Relaxed structures from a DFT study of these cases:
- an O vacancy with added H near the interface of Al2O3 on In-terminated InP(001)
- an O vacancy near the interface of Al2O3 on In-terminated InP(001)

They can include metastable forms and reference structures, such as a clean host or a free molecule. Learned potentials proposed many of the starting structures, and made any amorphous part.

A periodic cell (Al58H3In56O97P48, charge +1), relaxed in r2SCAN:
262
Lattice="11.8136 0 0 0 11.8136 0 0.3338 0.4991 31.6408" pbc="T T T"
In 6.507 5.713 0.03
In 0.519 0.141 0.1
O 7.905 10.846 0.121
In 9.017 3.062 0.186
In 2.787 3.314 0.228
In 11.528 6.308 0.2
In 6.081 0.051 0.42
In 8.943 9.235 0.938
In 2.951 9.107 1.032
P 4.536 4.768 1.529
P 7.415 1.791 1.698
P 10.303 4.665 1.713
P 1.554 1.739 1.823
P 7.323 7.502 1.777
P 1.37 7.427 1.854
P 10.655 10.799 1.869
P 4.565 10.672 2.041
In 5.896 3.291 3.138
In 8.966 0.327 3.201
In 11.833 3.216 3.194
In 3.076 6.08 3.211
In 8.854 6.112 3.264
In 0.054 9.127 3.32
In 2.982 0.356 3.387
In 5.98 9.013 3.369
P 4.538 1.81 4.739
P 10.362 1.803 4.737
P 1.548 4.646 4.681
P 7.374 4.662 4.727
P 10.361 7.607 4.712
P 7.502 10.597 4.675
P 4.416 7.607 4.766
P 1.555 10.586 4.781
In 5.996 0.253 6.158
In 11.836 0.276 6.169
In 2.997 3.213 6.212
In 8.875 3.23 6.214
In 0.073 6.148 6.155
In 5.938 6.152 6.21
In 8.922 9.116 6.19
In 2.999 9.121 6.258
P 1.504 1.733 7.659
P 7.427 1.73 7.68
P 4.459 4.692 7.682
P 10.382 4.707 7.653
P 1.499 7.636 7.677
P 7.414 7.659 7.651
P 4.498 10.62 7.664
P 10.38 10.609 7.654
In 2.984 0.264 9.126
In 8.91 0.257 9.139
In 5.945 3.219 9.135
In 11.83 3.204 9.128
In 2.985 6.168 9.137
In 8.907 6.193 9.114
In 5.944 9.126 9.139
In 11.834 9.13 9.129
P 10.36 1.739 10.633
P 4.452 1.752 10.592
P 1.482 4.706 10.585
P 7.423 4.725 10.587
P 4.47 7.632 10.605
P 10.355 7.67 10.613
P 1.485 10.613 10.603
P 7.432 10.593 10.605
In 5.962 0.288 12.03
In 2.971 3.246 12.033
In 2.941 9.091 12.026
In 11.822 0.249 12.114
In 8.88 3.253 12.069
In 5.971 6.189 12.096
In 11.827 6.176 12.059
In 8.866 9.112 12.104
P 4.485 10.55 13.412
P 1.494 1.798 13.516
P 7.344 1.834 13.528
P 4.454 4.707 13.523
P 10.343 4.738 13.555
P 1.489 7.632 13.551
P 7.435 7.634 13.638
P 10.306 10.593 13.599
In 3.068 0.275 14.795
In 8.813 0.362 14.967
In 11.891 3.339 15
In 3.008 6.172 15.002
In 11.711 8.979 15.023
In 5.918 9.183 14.998
In 5.806 3.216 15.075
In 8.886 6.117 15.139
P 1.518 10.613 16.154
P 10.319 1.881 16.403
P 7.245 10.812 16.443
P 4.436 1.57 16.479
P 1.656 4.654 16.517
P 4.535 7.623 16.497
P 7.357 4.591 16.594
P 10.351 7.545 16.703
In 11.72 11.943 17.496
In 2.899 9.111 17.616
In 8.835 9.374 17.72
In 2.654 2.635 17.926
In 6.284 6.429 17.958
In 8.806 3.065 18.084
In 0.394 6.2 18.06
In 6.057 0.479 18.259
O 1.317 7.998 18.45
O 10.318 10.854 18.465
O 7.321 8.04 18.603
O 7.809 1.446 19.09
O 4.385 3.148 19.144
H 9.623 4.045 19.254
O 2.477 10.188 19.38
O 3.334 5.935 19.633
O 8.182 10.238 19.635
O 4.523 0.512 19.818
O 0.436 4.816 19.795
Al 4.502 4.704 19.938
Al 1.15 8.934 19.93
O 5.263 9.699 19.946
Al 0.877 3.119 19.972
O 6.006 5.679 19.964
Al 6.885 9.097 19.97
Al 9.873 10.632 20.206
Al 3.896 10.693 20.342
O 11.576 9.87 20.517
Al 4.579 2.14 20.708
O 11.748 7.347 20.744
Al 8.071 1.373 20.872
O 11.393 2.39 20.916
O 6.353 2.243 21.131
Al 3.088 6.784 21.105
O 9.76 0.404 21.198
O 2.178 2.918 21.244
O 2.32 8.332 21.165
Al 0.349 5.757 21.296
O 7.124 8.056 21.436
O 4.424 3.876 21.515
Al 6.142 6.564 21.527
H 1.832 2.105 21.713
O 8.662 3.009 21.671
O 9.453 9.669 21.734
Al 10.96 8.597 21.773
Al 11.31 0.922 22.145
Al 10.354 3.337 22.078
O 2.013 5.66 22.053
O 3.163 10.639 22.055
O 7.424 11.973 22.079
Al 6.996 3.58 22.19
O 4.501 6.808 22.161
O 4.305 1.163 22.34
O 10.907 4.991 22.329
O 1.299 0.954 22.599
Al 2.972 4.133 22.588
O 6.9 5.324 22.56
O 9.857 7.478 22.736
Al 8.367 8.523 22.722
Al 2.2 9.23 22.694
Al 6.015 1.022 22.801
O 0.407 9.028 22.973
Al 8.992 11.335 22.983
Al 2.919 12.068 23.101
O 10.887 11.436 23.333
O 10.994 2.283 23.383
O 6.608 2.592 23.579
Al 10.223 6.061 23.686
O 1.586 3.738 23.802
O 4.104 4.734 23.863
O 2.955 8.134 23.865
O 8.468 9.923 23.935
Al 3.807 6.548 23.989
O 8.872 1.008 24.12
Al 1.161 2.047 24.105
O 7.564 7.635 24.078
Al 11.866 10.271 24.187
Al 7.208 5.948 24.262
O 8.918 5.131 24.406
O 1.892 10.429 24.359
O 6.17 12.153 24.539
O 2.824 1.282 24.576
O 11.701 6.343 24.629
Al 7.377 1.613 24.806
Al 1.158 5.108 24.925
O 5.293 6.748 24.914
Al 10.262 1.577 25.142
Al 2.456 8.995 25.331
O 12.057 1.362 25.423
Al 5.002 4.606 25.404
O 6.767 4.705 25.432
O 2.604 5.94 25.418
Al 8.151 8.889 25.351
O 10.978 9.56 25.512
O 6.336 9.504 25.607
O 9.445 7.538 25.767
O 10.219 3.285 25.948
Al 8.501 4.083 25.896
Al 11.374 7.758 25.915
Al 6.063 11.185 26.048
Al 3.714 1.419 26.125
O 4.601 2.99 26.134
Al 5.41 8.1 26.097
O 7.851 2.434 26.226
O 1.26 8.315 26.404
O 9.717 0.427 26.513
O 1.036 4.243 26.48
O 3.758 8.709 26.451
O 4.553 11.785 26.709
O 8.569 9.671 26.945
Al 0.746 0.954 27.05
Al 10.236 10.489 26.967
O 4.498 5.326 27.057
Al 2.624 5.065 27.189
O 11.113 6.524 27.229
O 2.384 1.443 27.325
Al 11.387 3.58 27.267
Al 9.346 6.612 27.268
O 6.57 7.412 27.284
O 12.07 11.153 27.284
O 8.678 5.003 27.435
O 6.924 12.052 27.379
Al 8.411 1.247 27.613
Al 2.607 8.057 27.816
Al 4.832 3.632 27.904
O 11.508 1.977 28.053
O 1.923 6.401 28.14
Al 5.561 6.305 28.329
Al 7.646 8.812 28.302
O 3.093 3.775 28.402
O 10.806 9.418 28.47
Al 5.392 12.12 28.533
O 4.895 2.033 28.577
Al 12.088 6.115 28.607
O 4.152 7.503 28.624
O 6.077 9.666 28.636
O 6.18 4.601 28.665
O 8.856 7.438 28.689
O 8.574 2.646 28.757
O 11.66 4.413 28.841
Al 0.413 10.351 28.826
Al 7.91 4.233 28.927
O 2.006 9.501 28.895
Al 3.08 1.913 28.971
O 9.217 12.083 29.039
O 3.695 11.927 29.334
Al 10.647 1.214 29.446
Al 5.179 8.545 29.617
Al 10.012 8.378 29.719
O 11.477 7.106 29.839
O 8.463 9.508 29.798
O 11.787 11.708 29.926
O 6.167 7.099 29.951
Al 3.035 10.496 29.999
Al 8.049 11.181 30.017
O 6.462 12.016 30.006
O 1.732 2.138 30.144
Al 0.57 3.483 30.203
O 8.159 4.829 30.618
O 10.91 2.479 30.744
O 4.189 9.38 30.751
H 4.274 2.948 30.863
O 1.298 4.742 31.192
O 2.12 10.845 31.445
O 10.386 8.444 31.464

A periodic cell (Al58H3In56O97P48, charge +1), relaxed in r2SCAN:
262
Lattice="11.8136 0 0 0 11.8136 0 0.3338 0.4991 31.6408" pbc="T T T"
In 6.506 5.693 0.039
In 0.503 0.139 0.09
O 7.893 10.845 0.107
In 9.021 3.051 0.19
In 2.784 3.301 0.22
In 11.527 6.304 0.202
In 6.074 0.055 0.407
In 8.932 9.233 0.922
In 2.942 9.115 1.038
P 4.532 4.754 1.531
P 7.414 1.783 1.697
P 10.305 4.658 1.713
P 1.55 1.73 1.817
P 7.324 7.494 1.774
P 1.371 7.423 1.854
P 10.647 10.791 1.862
P 4.569 10.671 2.039
In 5.897 3.281 3.139
In 8.964 0.319 3.199
In 11.837 3.208 3.192
In 3.078 6.075 3.207
In 8.856 6.107 3.261
In 0.048 9.121 3.315
In 2.981 0.351 3.382
In 5.981 9.008 3.363
P 4.539 1.8 4.739
P 10.365 1.794 4.732
P 1.552 4.639 4.679
P 7.378 4.653 4.725
P 10.364 7.598 4.711
P 7.504 10.588 4.674
P 4.42 7.6 4.762
P 1.555 10.577 4.774
In 5.998 0.244 6.156
In 11.84 0.267 6.163
In 3.001 3.207 6.21
In 8.88 3.221 6.21
In 0.077 6.14 6.153
In 5.942 6.145 6.205
In 8.925 9.108 6.188
In 3.001 9.114 6.252
P 7.419 7.649 7.649
P 1.509 1.722 7.655
P 7.433 1.72 7.677
P 4.466 4.684 7.679
P 10.389 4.694 7.651
P 1.506 7.626 7.675
P 4.502 10.609 7.661
P 10.386 10.599 7.651
In 8.918 0.247 9.137
In 2.989 0.254 9.122
In 5.953 3.211 9.13
In 11.839 3.192 9.126
In 2.995 6.16 9.134
In 8.912 6.181 9.108
In 5.95 9.116 9.137
In 11.841 9.12 9.125
P 4.463 1.741 10.585
P 10.371 1.726 10.633
P 1.496 4.691 10.582
P 7.431 4.716 10.586
P 4.48 7.622 10.607
P 10.363 7.656 10.605
P 1.493 10.601 10.601
P 7.441 10.581 10.602
In 5.972 0.28 12.024
In 2.989 3.233 12.031
In 11.839 6.164 12.047
In 2.953 9.084 12.025
In 11.829 0.233 12.114
In 8.892 3.245 12.064
In 5.982 6.18 12.098
In 8.871 9.092 12.097
P 4.503 10.54 13.409
P 1.511 1.78 13.509
P 7.358 1.825 13.522
P 4.471 4.692 13.528
P 10.357 4.731 13.549
P 1.501 7.615 13.541
P 7.443 7.624 13.645
P 10.313 10.565 13.594
In 3.09 0.267 14.793
In 8.806 0.324 14.953
In 11.907 3.325 14.982
In 3.016 6.158 14.997
In 11.717 8.946 15.017
In 5.935 9.186 15.009
In 5.835 3.208 15.08
In 8.916 6.119 15.138
P 1.549 10.573 16.128
P 10.34 1.841 16.356
P 4.464 1.561 16.475
P 1.672 4.629 16.506
P 4.543 7.612 16.492
P 7.234 10.821 16.467
P 7.387 4.601 16.607
P 10.367 7.531 16.726
In 11.736 11.893 17.435
In 2.89 9.071 17.627
In 8.85 9.389 17.722
In 2.717 2.639 17.929
In 8.794 2.995 18.022
In 6.315 6.463 17.951
In 0.423 6.147 18.077
In 5.999 0.47 18.327
O 1.324 7.948 18.474
O 10.331 10.867 18.451
O 7.308 8.095 18.606
O 7.794 1.427 19.077
O 4.425 3.196 19.164
H 9.776 3.78 19.232
O 2.445 10.146 19.376
O 8.214 10.261 19.641
O 3.385 5.93 19.688
O 4.352 0.557 19.775
O 0.554 4.822 19.863
Al 1.127 8.891 19.95
O 5.287 9.841 19.928
Al 4.596 4.736 19.953
O 6.064 5.754 19.962
Al 6.886 9.163 19.97
H 10.844 2.364 20.113
Al 1.228 3.196 20.108
Al 9.889 10.674 20.207
Al 3.833 10.726 20.333
O 11.546 9.848 20.5
Al 4.418 2.153 20.735
O 11.745 7.354 20.782
Al 8.034 1.412 20.871
O 11.443 2.518 20.866
O 9.865 0.498 21.104
O 6.284 2.093 21.099
Al 3.106 6.8 21.139
O 2.534 2.964 21.247
O 2.311 8.331 21.194
Al 0.374 5.775 21.344
O 7.111 8.132 21.444
Al 6.161 6.623 21.545
O 8.566 3.046 21.621
O 4.758 3.942 21.573
Al 10.934 8.626 21.782
O 9.444 9.752 21.785
O 3.102 10.658 22.045
Al 6.625 3.621 22.101
O 2.05 5.677 22.102
O 7.488 11.956 22.078
Al 11.283 0.893 22.223
Al 10.184 3.428 22.192
O 4.521 6.855 22.185
O 4.306 1.132 22.337
O 10.889 5.03 22.348
O 6.907 5.358 22.546
O 1.216 0.923 22.625
Al 3.023 4.11 22.592
Al 6.023 0.994 22.741
O 9.829 7.515 22.739
Al 8.344 8.559 22.742
Al 2.172 9.25 22.72
O 0.376 9.067 22.971
Al 2.872 12.135 23.028
Al 8.949 11.322 23.063
O 10.934 2.312 23.335
O 10.811 11.447 23.412
O 6.533 2.599 23.53
Al 10.216 6.116 23.713
O 1.567 3.755 23.78
O 4.111 4.738 23.862
O 2.928 8.141 23.885
Al 3.783 6.557 23.993
O 8.424 9.914 23.988
O 8.834 1.047 24.126
Al 1.173 2.06 24.069
O 7.538 7.619 24.075
Al 7.259 5.913 24.224
Al 11.844 10.277 24.219
O 8.947 5.101 24.386
O 1.85 10.414 24.405
O 2.814 1.308 24.541
O 6.179 12.143 24.504
O 11.708 6.367 24.634
Al 7.321 1.664 24.771
Al 1.151 5.107 24.916
O 5.24 6.735 24.961
Al 10.234 1.567 25.151
O 12.038 1.391 25.391
Al 5.003 4.67 25.418
O 6.777 4.719 25.422
O 2.6 5.925 25.425
Al 8.113 8.853 25.38
Al 2.435 8.998 25.359
O 10.953 9.537 25.528
O 6.308 9.49 25.624
O 9.426 7.499 25.757
Al 8.492 4.074 25.901
Al 11.372 7.754 25.937
O 10.195 3.27 25.952
Al 6.052 11.188 26.015
Al 3.708 1.441 26.089
O 4.594 3.02 26.121
Al 5.38 8.091 26.126
O 7.813 2.434 26.218
O 1.247 8.304 26.434
O 1.016 4.245 26.473
O 3.736 8.713 26.48
O 9.698 12.222 26.502
O 4.546 11.804 26.673
Al 0.735 0.953 27.013
O 8.555 9.638 26.96
Al 10.212 10.474 26.975
O 4.489 5.333 27.086
Al 2.611 5.058 27.188
O 11.1 6.515 27.238
O 2.373 1.443 27.291
Al 11.376 3.57 27.261
Al 9.334 6.598 27.278
O 6.56 7.407 27.303
O 12.057 11.153 27.268
O 8.67 4.989 27.44
O 6.909 12.031 27.368
Al 8.388 1.232 27.597
Al 2.595 8.049 27.837
Al 4.82 3.629 27.899
O 11.499 1.963 28.035
O 1.915 6.388 28.151
Al 7.635 8.79 28.323
O 3.076 3.761 28.393
Al 5.552 6.297 28.351
O 10.801 9.41 28.468
Al 5.38 12.117 28.513
O 4.881 2.027 28.564
Al 12.08 6.1 28.611
O 4.142 7.499 28.646
O 8.569 2.627 28.745
O 6.174 4.589 28.671
O 8.852 7.422 28.701
O 6.077 9.655 28.666
O 11.649 4.398 28.838
Al 0.406 10.351 28.812
Al 3.064 1.899 28.943
Al 7.902 4.212 28.929
O 1.991 9.496 28.906
O 9.205 12.062 29.019
O 3.682 11.914 29.305
Al 10.631 1.204 29.428
Al 5.172 8.537 29.638
Al 10.013 8.368 29.722
O 11.471 7.094 29.842
O 8.465 9.495 29.81
O 11.774 11.701 29.916
O 6.159 7.088 29.968
Al 3.026 10.494 29.999
Al 8.033 11.169 30.004
O 6.45 12.019 29.992
O 1.728 2.124 30.131
Al 0.566 3.468 30.195
O 8.156 4.809 30.62
O 10.903 2.464 30.733
O 4.177 9.382 30.761
H 4.281 2.944 30.862
O 1.295 4.726 31.186
O 2.121 10.857 31.448
O 10.392 8.441 31.467

A periodic cell (Al58H3In56O97P48, charge +1), relaxed in r2SCAN:
262
Lattice="11.8136 0 0 0 11.8136 0 0.3338 0.4991 31.6408" pbc="T T T"
In 6.505 5.716 0.02
In 0.531 0.131 0.087
O 7.911 10.84 0.114
In 9.027 3.054 0.171
In 2.796 3.314 0.226
In 11.517 6.324 0.192
In 6.089 0.052 0.411
In 8.956 9.242 0.942
In 2.966 9.106 1.028
P 4.532 4.787 1.531
P 7.415 1.801 1.692
P 10.3 4.675 1.704
P 1.55 1.746 1.82
P 7.322 7.516 1.77
P 1.365 7.441 1.853
P 10.658 10.818 1.869
P 4.566 10.687 2.038
In 5.9 3.311 3.131
In 8.969 0.35 3.201
In 11.838 3.237 3.188
In 3.074 6.101 3.213
In 8.855 6.13 3.256
In 0.06 9.15 3.321
In 2.984 0.377 3.384
In 5.986 9.036 3.365
P 4.533 1.841 4.738
P 10.357 1.837 4.737
P 1.539 4.678 4.687
P 7.368 4.693 4.726
P 10.353 7.64 4.709
P 7.496 10.631 4.68
P 4.411 7.642 4.765
P 1.55 10.62 4.785
In 5.993 0.295 6.162
In 11.835 0.318 6.17
In 2.997 3.25 6.213
In 8.873 3.271 6.215
In 0.065 6.192 6.158
In 5.935 6.191 6.208
In 8.921 9.155 6.192
In 3 9.163 6.259
P 1.496 1.782 7.667
P 7.415 1.784 7.687
P 4.45 4.742 7.685
P 10.366 4.761 7.661
P 1.487 7.691 7.68
P 7.403 7.709 7.655
P 4.486 10.674 7.672
P 10.371 10.659 7.659
In 2.975 0.318 9.142
In 8.905 0.317 9.141
In 5.938 3.28 9.144
In 11.829 3.271 9.128
In 2.976 6.226 9.134
In 8.89 6.25 9.127
In 5.937 9.185 9.141
In 11.831 9.193 9.138
P 4.434 1.825 10.605
P 10.349 1.817 10.63
P 1.472 4.778 10.594
P 7.393 4.8 10.611
P 4.448 7.702 10.607
P 10.349 7.732 10.618
P 1.467 10.682 10.631
P 7.418 10.662 10.606
In 5.953 0.365 12.033
In 2.962 3.329 12.05
In 2.924 9.148 12.045
In 11.813 0.355 12.128
In 8.878 3.335 12.071
In 5.925 6.267 12.119
In 11.822 6.251 12.074
In 8.862 9.186 12.094
P 4.465 10.63 13.41
P 1.468 1.92 13.549
P 7.336 1.924 13.522
P 4.398 4.806 13.577
P 10.344 4.811 13.574
P 1.477 7.692 13.593
P 7.424 7.713 13.626
P 10.278 10.697 13.586
In 3.063 0.385 14.778
In 8.792 0.455 14.977
In 11.712 9.117 14.995
In 5.917 9.269 14.979
In 5.828 3.333 15.067
In 11.874 3.45 15.082
In 2.911 6.198 15.119
In 8.868 6.193 15.124
P 1.494 10.753 16.147
P 4.432 1.701 16.443
P 10.308 1.943 16.426
P 7.163 10.959 16.432
P 4.549 7.681 16.473
P 7.393 4.667 16.623
P 10.254 7.75 16.643
P 1.502 4.787 16.743
In 2.95 9.249 17.496
In 11.743 12.072 17.587
In 8.767 9.566 17.702
In 6.325 6.537 17.93
In 2.644 2.633 17.952
In 8.863 3.148 18.139
In 11.957 6.532 18.15
In 6.019 0.671 18.268
O 1.401 8.124 18.396
O 10.337 10.921 18.498
O 7.355 8.14 18.595
O 7.828 1.531 19.077
O 4.386 3.144 19.172
H 9.745 4.167 19.245
O 2.575 10.289 19.317
O 8.139 10.369 19.637
O 4.471 0.53 19.776
H 1.864 4.985 19.797
O 3.166 5.723 19.77
Al 1.322 9.123 19.828
O 5.92 5.806 19.908
O 0.917 4.566 20.001
Al 4.555 4.676 19.964
Al 6.91 9.153 19.997
O 5.273 9.69 20.021
Al 9.876 10.598 20.218
Al 1.172 2.784 20.292
O 11.627 9.741 20.428
Al 3.945 10.726 20.364
O 11.653 7.015 20.555
Al 4.43 2.101 20.77
Al 8.024 1.349 20.874
O 11.45 2.329 20.983
O 6.284 2.064 21.115
O 2.256 8.289 21.11
O 9.768 0.34 21.235
Al 3.052 6.757 21.172
O 2.614 2.787 21.296
Al 0.392 5.591 21.398
O 7.132 8.051 21.415
Al 6.139 6.59 21.526
O 9.496 9.428 21.539
O 8.57 2.969 21.63
O 4.759 3.907 21.577
Al 10.986 8.405 21.601
O 3.102 10.584 22.019
Al 10.262 3.235 22.079
Al 6.684 3.564 22.115
O 7.444 11.912 22.102
Al 11.301 0.854 22.198
O 2.044 5.633 22.185
O 4.494 6.794 22.153
O 10.911 4.856 22.344
O 4.322 1.021 22.352
O 6.904 5.32 22.516
Al 3.057 4.015 22.613
O 1.233 0.826 22.65
O 9.894 7.342 22.678
Al 8.433 8.438 22.656
Al 2.146 9.183 22.677
Al 6.02 0.947 22.787
O 0.351 8.91 22.877
Al 2.876 12.034 23.05
Al 8.946 11.384 23.063
O 10.917 2.215 23.401
O 10.812 11.361 23.36
O 6.525 2.563 23.553
Al 10.232 5.965 23.679
O 1.598 3.664 23.781
O 2.909 8.059 23.825
O 8.521 9.849 23.846
O 4.132 4.672 23.873
Al 3.781 6.488 23.99
O 7.59 7.581 24.027
Al 1.181 1.971 24.078
Al 11.796 10.141 24.113
O 8.818 1.015 24.169
Al 7.242 5.888 24.212
O 1.812 10.306 24.313
O 8.924 5.062 24.401
O 6.179 12.119 24.548
O 2.83 1.208 24.564
O 11.705 6.263 24.621
Al 7.311 1.645 24.813
Al 1.17 5.032 24.905
O 5.271 6.72 24.899
Al 10.254 1.564 25.149
Al 8.161 8.839 25.295
Al 2.42 8.917 25.303
O 12.053 1.369 25.424
Al 5.014 4.579 25.419
O 6.772 4.686 25.417
O 2.607 5.878 25.407
O 10.967 9.479 25.494
O 6.346 9.466 25.564
O 9.435 7.476 25.749
Al 8.495 4.056 25.908
Al 11.362 7.685 25.905
O 10.202 3.256 25.976
Al 6.082 11.145 26.047
Al 3.722 1.37 26.108
O 4.61 2.95 26.135
Al 5.401 8.072 26.068
O 7.816 2.423 26.247
O 1.245 8.243 26.4
O 3.738 8.669 26.416
O 1.041 4.198 26.475
O 9.72 12.211 26.514
O 4.569 11.746 26.711
O 8.565 9.636 26.893
Al 10.238 10.45 26.935
Al 0.747 0.918 27.03
O 4.493 5.289 27.06
Al 2.617 5.021 27.188
O 11.095 6.472 27.229
O 2.389 1.398 27.31
Al 11.396 3.54 27.267
Al 9.328 6.581 27.265
O 6.552 7.391 27.271
O 12.071 11.112 27.255
O 8.652 4.98 27.443
O 6.935 12.012 27.386
Al 8.409 1.224 27.614
Al 2.595 8.019 27.8
Al 4.828 3.591 27.911
O 11.522 1.939 28.054
O 1.916 6.36 28.139
Al 5.551 6.281 28.32
Al 7.63 8.8 28.264
O 3.087 3.732 28.399
O 10.791 9.397 28.451
Al 5.389 12.073 28.524
O 4.894 1.993 28.586
Al 12.079 6.083 28.608
O 4.141 7.48 28.61
O 6.051 9.652 28.596
O 6.166 4.576 28.673
O 8.839 7.427 28.672
O 8.562 2.624 28.767
O 11.665 4.378 28.841
Al 0.405 10.321 28.803
Al 7.896 4.209 28.931
O 1.993 9.464 28.885
Al 3.077 1.866 28.956
O 9.219 12.07 29.044
O 3.686 11.887 29.321
Al 10.658 1.183 29.444
Al 5.169 8.529 29.593
Al 9.99 8.369 29.701
O 11.454 7.082 29.831
O 8.439 9.496 29.766
O 6.158 7.086 29.938
O 11.797 11.675 29.914
Al 3.02 10.461 29.989
Al 8.049 11.168 30.011
O 6.452 11.981 30.007
O 1.744 2.107 30.147
Al 0.584 3.456 30.2
O 8.155 4.822 30.617
O 10.922 2.452 30.744
O 4.183 9.354 30.741
H 4.3 2.951 30.883
O 1.305 4.723 31.185
O 10.382 8.459 31.443
O 2.121 10.827 31.443
